Calculated properties

MgO, sodium-for-magnesium substitution next to a titanium-for-magnesium substitution, charge -1, spin 1, about C2v symmetry, nucleus: Ti with 6 O at 2.13 to 2.20 Å, part of the defect and with the most spin by DD-PBE0 on HSE06 geometries (remark: transition-metal guests' couplings missed their lab check; the orbital term is left out, and may be large) -> axial component of the ⁴⁷Ti hyperfine tensor, (A∥ − a_iso)/2 -7.67 MHz